Simulation summary

PBEsol run on Sn3NbS8, neutral V_{Sn} center (site 2 of 2) in a sheet, relative to the pure elements, supercell of 36 atoms finished: ΔE_f = 4.46 eV